Calculated properties

formula & symmetry & system & lab value & functional & remark & result \\
\hline
intermetallic Sr$_{2}$Sn$_{2}$Bi & No. 65 & - & - & r2SCAN & - & cell length a 4.550 Å; unit-cell edge length b 16.02 Å; lattice constant c 4.636 Å; ρ$_{calc}$ 6.111 g/cm³; average nearest-neighbor distance 3.153 Å \\
3R-NbS$_{2}$ & - & +3% strain applied along the [11$\bar{2}$0] axis & - & TASK & - & average electron speed at the Fermi level 2.260 10⁵ m/s \\
radium lead chloride (RaPbCl$_{6}$) & No. 148 & - & - & HSE06 & - & V/N 29 Å3/atom \\
ZnSiO3 & R32 & - & ZnSiO3 (phase not stated): formation enthalpy = -294.6 kcal/mol (298 K) & PBEsol+D3 & doubtful: it includes the strain energy of another functional's geometry & formation energy from the elements -2.2 eV per atom \\
Sr2CuO2I & R-3m & -2.4% biaxial strain in the (0001) plane, other dimensions held & - & PET-MAD-S 1.6 (machine-learned potential) & - & strain energy 11.08 meV/atom; average in-plane stress (σ$_{xx}$ + σ$_{yy}$)/2 (tensile > 0) -3.258 GPa \\
In3Al2PSb4 & C2 & +1.5% biaxial strain in the (001) plane & - & evGW@r2SCAN & - & calculated bandgap 1.1 eV \\
C8H10 & P21/c & at 1 GPa & - & OFR2 & - & conduction-band effective mass 2.08 m₀ \\
C$_{8}$H$_{9}$NSe & No. 2 & - & - & DD-RSH-CAM & - & calculated lowest direct bandgap 4.195 eV \\
mercury tin sulfide (HgSnS) & No. 63 & P = 2 GPa & - & rev-vdW-DF2 & - & N(E) within ~0.2 eV of E$_{F}$ 0.122 states/eV per atom \\
barium magnesium manganese oxide (BaMgMnO$_{4}$) & No. 107 & - & - & HLE16 & - & largest local spin magnetic moment μ$_{spin}$ 3.291 μ_B \\
intermetallic Zr$_{6}$CuAuAl$_{4}$ & No. 139 & - & - & PBEsol & - & B$_{0}$ 117 GPa \\
intermetallic Cu$_{3}$Li & No. 221 & - & - & LDA & - & V/N 11 Å3/atom \\
manganese chromium oxide (MnCr$_{2}$O$_{8}$) & No. 147 & uud spin arrangement & - & r2SCAN+rVV10 & - & largest local spin magnetic moment μ$_{spin}$ 2.685 μ_B; energy relative to the ferromagnetically initialized state 5.476 meV per Mn atom \\
lutetium tantalum oxide (LuTaO$_{4}$) & No. 36 & - & - & r2SCAN & - & calculated bandgap 4.0 eV \\
manganese iron germanide (MnFeGe) & No. 59 & +0.8% biaxial strain parallel to (001) & - & LDA & - & V/N 12 Å3/atom \\
ZrHf3Si3Ge & Pm & on the lattice of ZrTi3Si3Ge & - & vdW-DF-cx & - & calculated bandgap 0.0 eV \\